Simulation summary

r²SCAN gives the (N(O) + Mg(Si)) complex in α-quartz silica (q = -1, point group C1) a N-Si bond distance at the defect site of 1.754 angstrom and a net integrated spin magnetization of 2 μ_B.